Calculated properties

## pre-reaction complex of the gas-phase protolysis InF$_3$ + HBr → InBrF$_2$ + HF, singlet spin state
ωB97X-D3(BJ) results
d(In–F) for the bond broken by the reaction: 1.96 angstrom
Mayer bond order (MBO) of the In–F bond cleaved during the reaction: 0.79
d(H–Br) for the bond broken by the reaction: 1.43 angstrom
Mayer bond order (MBO) of the H–Br bond cleaved during the reaction: 0.93
indium–bromine distance for the bond that the reaction forms: 2.77 angstrom
Mayer bond order of the new In–Br bond made by the reaction: 0.35